Calculated properties

Calculations on the reaction [C3H4F3S]* + HfCl4 → Cl* + [C3H4F3S]HfCl3 at a full inhibitor layer of CF3C2H4SH (bound by CF3C2H4SH + OH* → C3H4SF3* + H2O; 3.3 per nm²) on non-crystalline HfO2 with 6.7 surface OH groups per square nanometer (in-plane cell area 1.19 nm², pressure of the gas 10 Pa) with transition-state theory on optB88-vdW//r2SCAN+rVV10 (remark: not checked against measurements; from a constrained structure, not a true saddle; one patch of a glass that a learned potential made; the constraint may raise the top; the products lie above the transition state; with estimated vibrations) yield a log10 of the surface reaction rate constant relative to the adsorbed state, k in s⁻¹, T = 250 °C of 5.4. Calculations on the reaction Ru(EtCp)2 → C14H17Ru* + H* (by C-H scission; Ru(EtCp)2 = bis(ethylcyclopentadienyl)ruthenium) at a full inhibitor layer of (dimethylamino)dimethyl(octyl)silane (bound by SiMe2(nOct)(NMe2) → SiC12H28N* + ½ H2; 1.9 per nm²) on clean Ru(0001) (in-plane cell area 1.57 nm², pressure of the gas 10 Pa) with transition-state theory on optB88-vdW//r2SCAN+rVV10 (remark: not checked against measurements; assumes that the H is carried off; with estimated vibrations) yield a log10 of the site-normalized net reaction rate in s⁻¹ at 150 °C, with competing channels neglected of -1.3, a log10 of the site-normalized net reaction rate in s⁻¹ at 250 °C, with competing channels neglected of 0.3 and a log10 of the site-normalized net reaction rate in s⁻¹ at 350 °C, with competing channels neglected of 0.0. Calculations on the reaction Mo(CO)6 → Mo(CO)5* + CO* at a full inhibitor layer of thiophene (bound by thiophene → C4H3S* + ½ H2; 3.9 per nm²), less one molecule per cell, on bare TiN(100) (1.78 nm² cell) with rev-vdW-DF2//r2SCAN+rVV10 (remark: not checked against measurements; the inhibitors move aside, over an unknown barrier) yield a transition-state energy referenced to the reactants at infinite separation of 0.30 eV, an activation energy from the adsorbed state of 1.07 eV and a change in transition-state energy on inhibition, inhibited minus uninhibited, most favourable site on each surface of 0.87 eV. With transition-state theory on optB88-vdW//r2SCAN+rVV10, we obtain for the reaction HfCl4 → HfCl3* + Cl* at a full inhibitor layer of (3-aminopropyl)triethoxysilane (bound by APTES → SiC7H18NO2* + C2H5O*; 1.3 per nm²), less one molecule per cell, on clean W(110) (in-plane cell area 1.48 nm², pressure of the gas 10 Pa) (remark: not checked against measurements; with estimated vibrations) an activation energy for reaction out of the adsorbed state from the Arrhenius equation at 250 °C of 0.24 eV, a log10 of the surface reaction rate constant relative to the adsorbed state, k in s⁻¹, T = 250 °C of 10.8, a log10(k_−1/s⁻¹) for the reverse step at 250 °C of 12.3 and a lg(r_f / s⁻¹) per site, reverse reaction excluded, T = 250 °C of 4.1. Calculations on tricarbonyl(trimethylenemethane)ruthenium adsorbed on a full inhibitor layer of phenylphosphonic acid (bound by PhPO3H2 + OH* → PC6H6O3* + H2O; 3.4 per nm²) on non-crystalline SiO2 with 4.1 surface OH groups per square nanometer (in-plane cell area 1.45 nm², pressure of the gas 10 Pa) with transition-state theory on rev-vdW-DF2//r2SCAN+rVV10 (remark: not checked against measurements; one patch of a glass that a learned potential made; the slab has a lower form; with estimated vibrations) yield a log10 of the equilibrium fractional coverage by the intact molecule at 250 °C, ignoring reactions of -9.6.